DFT results

| compound | space group | system | functional | calculated smallest direct gap [eV] | measured |
|---|---|---|---|---|---|
| delafossite AgAlO2 | #166 | - | HSE12 | 4.584 | - |
| tetragonal Ag2ZnSiTe4 | #121 | - | HSE06 | 0.966 | - |
| B3 BeSe | - | - | HSE06 | 5.370 | smallest direct gap = 5.5 eV (zincblende, direct gap at zone centre) |
| Sr4SnPbO8 | C2/m | on the lattice of Sr4TiSnO8 | HSE06 | 4.108 | - |